(010) GaIn₂Sb₃ surface (space group Imm2, #44), 6.8 Å film by r2SCAN meta-GGA → mean distance to the closest neighbouring atom 2.748 Å, slab thickness between the outermost nuclei 4.913 Å, shortest nearest-neighbor distance 2.705 Å
Mn3Ir (space group P63/mmc), (0001) surface, 4.0 Å film by DFT (PBE) (remark: doubtful: it includes the strain energy of another functional's geometry) → specific surface energy 2.62 J/m²
(112̄0) AlCu surface (space group R3̄m, #166), 8.3 Å film by RPBE → electron work function 4.36 eV
NTa (space group P3̄m1, #164), neutral N vacancy (VN), 36-atom cell, N-rich by r2SCAN meta-GGA → defect formation energy 3.94 eV
FeCoNi (space group P2/m), (001) surface, 12.2 Å film by vdW-DF (remark: doubtful: it includes the strain energy of another functional's geometry) → specific surface energy 2.40 J/m²
Al₄Ga₃Tl (space group R3̄m, #166) by DFT (PBEsol) → K_0 61 GPa
(101̄0) AgO₂Rh surface (space group P6₃/mmc, #194), 13.2 Å film by PW91 → E_vac − E_VBM 4.69 eV
IrO₄Ru (space group P4̄2₁m, #113), neutral Ru-on-Ir antisite defect (RuIr), 24-atom cell by DFT (PBEsol) → electronic density of states near the Fermi level (within about 0.4 eV) 0.522 states/eV per atom
C₂Ge₄PbSi₅ (space group Cm, #8) by DFT-LDA → atomic volume 17.8 Å³/atom
(101̄0) hexagonal close-packed Al surface, 4.9 Å film by WC → calculated E_gap 0.00 eV [experiment: bulk Al (phase not stated): band gap = 0 eV (a metal, no gap)]
C₂NbSc (space group R3̄m, #166) by rev-vdW-DF2 (remark: doubtful: it includes the strain energy of another functional's geometry) → E_form -0.74 eV atom⁻¹
1T-PtSe₂, 2D form, 1 layer by PBE+D3(BJ) → cleavage energy E_cl 0.65 J/m²